Simulation summary

Formula, Symmetry, System, Functional, Result
Sr2SbNO3, Cmcm, -, MACE-MPA-0 (machine-learned potential), K_0 102 GPa
HfZrNb2N4 (hafnium zirconium niobium nitride), P-1, "S-for-N substitution (next to 1 Hf, 3 Nb and 2 Zr), 1 in every 16 substituted", HSE, mean density of states in a window of roughly ±0.4 eV centred on E_F 0.172 states/eV per atom